First-principles data

compound; space group; case; method; vibrational energy ħω of Ar in the fixed host (lowest of three modes) [meV]; vibrational energy ħω of Ar in the fixed host (middle of three modes) [meV]; vibrational energy ħω of Ar in the fixed host (highest of three modes) [meV]
hexagonal Si3Ti5; No. 193; argon interstitial migration, at the highest saddle for diffusion in three dimensions, Ar next to 5 Ti and 2 Si, host Ti/Si displaced off the lattice sites; r2SCAN; 25; 30; 40